DFT results

- Br2 Cl1 Nd1(1 0 -1) surface [Pm]: r2SCAN+rVV10 surface energy 0.2 J/m2
- LaTe (lanthanum monotelluride) [P63/mmc]: r2SCAN+rVV10 magnetic moment 0.0 μB/atom